DFT results

compound; space group; theory; result
In2ZnPt2PdHf3; Amm2, #38; r²SCAN; "elastic tensor component C44 68.6 GPa; elastic tensor component C55 87.0 GPa; elastic tensor component C66 83.4 GPa"
CrThO4(IO3)2; P212121; r²SCAN; "modulus of elasticity in shear 19.1 GPa; tensile modulus 49.4 GPa; Poisson's ratio ν 0.29; density 5.51 g cm⁻³; bulk modulus of elasticity 31.3 GPa; universal anisotropy index A^U 2.0"
La2TiRh4Ge3; P-4m2; r²SCAN; absorptive part ε_2 of the interband dielectric function averaged from 800 to 2500 nm 33
Sr6Au2N3Cl; P-3m1; r2SCAN shifted to the HSE06 gap; "computed energy difference ΔE (absorption onset minus band gap) 0.02 eV; threshold energy for direct absorption of 10 per micrometer 2.31 eV; direct optical absorption coefficient α at λ = 589 nm 7.8 per μm; ideal solar cell efficiency η (thickness L = 0.5 μm, direct absorption) 30.8 %"